crystal, system, functional, remark, ligand uptake energy (negative = exothermic) [eV]
five-coordinate site of ScF3(100), "reaction Sc(NH2)2* + F* + NH3(g) → Sc(NH2)3* + HF(g) at a top Sc atom (originally bonded to 5 F), cell area 1.62 nm²", rev-vdW-DF2//r2SCAN+rVV10, not checked against measurements; a state may be metastable; includes a rearrangement of the surface, 1.45